compound; system; method; remark; result
amorphous SiO2 surface with 4.1 fluorine atoms per square nanometer; "etch step (*O)SiF3 + H2O(g) → *OH + SiF3(OH)(g) (H2O breaking the last Si-O back bond; once the site has reacted with 2 HF), at the Si that starts bonded to F at 1.56, F at 1.57, F at 1.57 and O at 1.60 Å, whose 1.60 Å bond breaks, 1.45 nm² cell"; transition-state theory on HSE06-D3(BJ)//r2SCAN+rVV10; "r2SCAN+rVV10 missed its lab check on barriers; one patch of a glass that a learned potential made; one site of one small amorphous model; the surface is metastable, as it has a lower form"; "log10 of the forward rate per vacant site (s⁻¹) from the gas at a reactant partial pressure of 1 Torr and 25 °C -9.5; log10 of the forward rate per vacant site (s⁻¹) from the gas at a reactant partial pressure of 1 Torr and 250 °C -4.7; log10 of the forward rate per vacant site (s⁻¹) from the gas at a reactant partial pressure of 1 Torr and 600 °C -2.1; log₁₀ of the surface reaction rate constant k (s⁻¹) from the adsorbed state at 25 °C -7.7; log₁₀ of the surface reaction rate constant k (s⁻¹) from the adsorbed state at 250 °C 0.5; log₁₀ of the surface reaction rate constant k (s⁻¹) from the adsorbed state at 600 °C 4.9"
hydroxylated (0001) surface of wurtzite-type ZnO, bearing 5.6 bridging OH groups per square nanometre; reaction O-H* + InCp → O-In* + CpH (first ligand exchange), 1.08 nm² cell; transition-state theory on RPBE//r2SCAN+rVV10; "r2SCAN+rVV10 missed its lab check on barriers; the polar slab has an unscreened field"; "log10 of the rate in s⁻¹ per unoccupied site for gas-phase reactant at 1 Torr crossing the barrier at 300 °C -3.6; log10 of the rate in s⁻¹ per unoccupied site for gas-phase reactant at 1 Torr crossing the barrier at 400 °C -2.8; log10 k (s⁻¹) for barrier crossing from the adsorbed state, 100 °C -1.7; log10 k (s⁻¹) for barrier crossing from the adsorbed state, 200 °C 1.3; log10 k (s⁻¹) for barrier crossing from the adsorbed state, 300 °C 3.3; log10 k (s⁻¹) for barrier crossing from the adsorbed state, 400 °C 4.6"
amorphous Si2N2O with 1.7 NH2, 3.4 OH and 3.4 NH per nm²; etch step (*N)(*O)2Si(NH2) + HF(g) → (*O)2SiF(NH2) + *NH (HF breaking the Si-N back bond), at the Si that starts bonded to O at 1.63, O at 1.64, N at 1.71 and N at 1.72 Å, whose 1.72 Å bond breaks, 1.18 nm² cell; transition-state theory on HSE06-D3(BJ)//r2SCAN+rVV10; "r2SCAN+rVV10 missed its lab check on barriers; a lower path may exist; its edge-sharing tetrahedra may be unusually reactive; one patch of a glass that a learned potential made; one site of one small amorphous model; the surface is metastable, as it has a lower form"; "log10 of the forward rate per vacant site (s⁻¹) from the gas at a reactant partial pressure of 1 Torr and 250 °C -3.0; log10 of the forward rate per vacant site (s⁻¹) from the gas at a reactant partial pressure of 1 Torr and 600 °C -0.9; log₁₀ of the surface reaction rate constant k (s⁻¹) from the adsorbed state at 25 °C -11.1; log₁₀ of the surface reaction rate constant k (s⁻¹) from the adsorbed state at 250 °C -0.7; log₁₀ of the surface reaction rate constant k (s⁻¹) from the adsorbed state at 600 °C 4.8"
clean (111) surface of Al; reaction W(CO)6 → W(CO)5* + CO* (dissociative adsorption), 1.10 nm² cell; transition-state theory on rev-vdW-DF2//r2SCAN+rVV10; r2SCAN+rVV10 missed its lab check on barriers; "log10 of the rate in s⁻¹ per unoccupied site for gas-phase reactant at 1 Torr crossing the barrier at 100 °C 0.6; log10 of the rate in s⁻¹ per unoccupied site for gas-phase reactant at 1 Torr crossing the barrier at 200 °C 0.2; log10 of the rate in s⁻¹ per unoccupied site for gas-phase reactant at 1 Torr crossing the barrier at 300 °C 0.0; log10 of the rate in s⁻¹ per unoccupied site for gas-phase reactant at 1 Torr crossing the barrier at 400 °C -0.1; log10 k (s⁻¹) for barrier crossing from the adsorbed state, 100 °C 8.6; log10 k (s⁻¹) for barrier crossing from the adsorbed state, 200 °C 9.0"